Simulation summary

At the r²SCAN+rVV10 level, amorphous Hf52Ti26Zr22 oxide (remark: a learned potential made the glass) shows an electronic dielectric constant of 4.72 and a static permittivity εs of 22.5. At the r²SCAN+rVV10 level, amorphous (SnO2)0.642(Ga2O3)0.167(In2O3)0.068(ZnO)0.123 (remark: a learned potential made the glass) shows an electronic dielectric constant of 4.18 and a static permittivity εs of 14.9. At the r²SCAN+rVV10 level, amorphous Hf44Zr32Al16Ta8 oxide (remark: a learned potential made the glass) shows an electronic dielectric constant of 4.29 and a static permittivity εs of 19.8. At the r²SCAN+rVV10 level, amorphous (Ta2O5)0.25(SiO2)0.395(ZrO2)0.289(Y2O3)0.066 (remark: a learned potential made the glass) shows an electronic dielectric constant of 3.67 and a static permittivity εs of 13.8. At the r²SCAN+rVV10 level, amorphous Si69Zr24B7 oxynitride with 30% N (remark: a learned potential made the glass) shows an electronic dielectric constant of 3.27 and a static permittivity εs of 8.11. At the r²SCAN+rVV10 level, amorphous 51B2O3·40BaO·9Al2O3 (remark: a learned potential made the glass) shows an electronic dielectric constant of 2.60 and a static permittivity εs of 7.54. At the r²SCAN+rVV10 level, amorphous Si74N17O9 (at.%, ρ = 2.383 g/cm³) (remark: a learned potential made the glass) shows an electronic dielectric constant of 11.8 and a static permittivity εs of 14.8. At the r²SCAN+rVV10 level, amorphous (Ga2O3)0.418(SnO2)0.582 (remark: a learned potential made the glass) shows an electronic dielectric constant of 3.95 and a static permittivity εs of 14.0.